First-principles data

r2SCAN meta-GGA predicts that Ca2SiO4 in Fddd has an energy of formation of -3.3 eV per atom. In the lab, Ca2SiO4 (phase not stated) shows a formation enthalpy of -2307.5 kJ/mol (single crystal, 298 K).

r2SCAN meta-GGA gives Sc2CCl2 in R-3m an energy of formation of -1.8 eV per atom.

RPBE against the same mixture gives PdBe2S3 in P42/mmc (compare: mixture) an energy in RPBE above the mixture of its competing phases of 15 meV per atom.

a test of r2SCAN+U's magnetic order (no splitting calculated) gives CoBO3 in R-3c a mean altermagnetic splitting in HSE06 of 0.000 eV.